Simulation summary

| formula | symmetry | theory | net magnetization [Bohr magnetons per atom] |
|---|---|---|---|
| ClPSSeZn4 | No. 59 | HSE06 hybrid DFT | 0.0 |
| Bi16NiO56PtTi14 | No. 5 | r2SCAN meta-GGA | 0.0 |